Computed values

Ti2CSb in P6_3/mmc by r²SCAN, harmonic → lowest Γ-point optical phonon frequency (r2SCAN, negative if imaginary) 80 cm^-1, r2SCAN maximum zone-center phonon frequency without the nonanalytic correction 586 cm^-1, min. cell-doubling phonon freq. (r2SCAN, imaginary as negative) 48 cm^-1, frequency of the most unstable phonon mode from r2SCAN (negative, or 0 if all modes are stable) 0 cm^-1, ω_max (r2SCAN) 586 cm^-1, average phonon frequency ⟨ω⟩ calculated with r2SCAN 288 cm^-1
orthorhombic GeS in Pnma, Mn on Ge's site by the study of a defect in HSE06 (with r²SCAN+rVV10's lattice and size correction) → HSE06 defect acceptor level above the VBM 1.55 eV, ionisation energy of the defect's deepest level with respect to the nearer band edge (HSE06) 0.14 eV
CaNi5Si3 in Pnma by DFT-PBEsol → K0 161 GPa
La3Ga in Pm-3m by DFT-r2SCAN → average volume per atom 30.1 Å3/atom
ScHf5N6 in C2/m by DFT (LDA) → net spin moment 0.00 Bohr magnetons per atom
CaMg4Au2 in P4_2/mnm by DFT-r2SCAN → shear modulus of elasticity 21 GPa, E-modulus 56 GPa
CuSnAsTe in R3m, (0001) face by RPBE → surface energy 0.15 J m-2
Ba3SrSb2O9 in P-1 by DD-r²SCANH with spin-orbit coupling → DD-r²SCANH Eg(min. direct) − Eg(fundamental) 0.11 eV
Zr6ZnN in R-3 by DFT-r2SCAN → average volume per atom 19.8 Å3/atom
CaGa2Te4 in Cccm by DFT-r2SCAN → net spin moment 0.00 Bohr magnetons per atom
ordered CdTe0.5Se0.5 in I-42d, (001) face by r²SCAN+rVV10 → surface energy 0.49 J m-2
wurtz-stannite Cu2CdSiSe4 by DFT-r2SCAN → average volume per atom 22.4 Å3/atom
KTaWO6 in R3m by DFT-r2SCAN → average volume per atom 13.3 Å3/atom
KSbTeO6 in P-31c, neutral O vacancy defect (VO) by DFT-HSE06 → change in net spin moment caused by a single vacancy 0.00 μB
Ba16Sn7GeO32 in C2/m, (20-1) face by DFT-r2SCAN → ionization potential 3.73 eV
HfGeO4 in I41/amd by DD-r²SCANH with spin-orbit coupling → DD-r²SCANH Eg(min. direct) − Eg(fundamental) 0.00 eV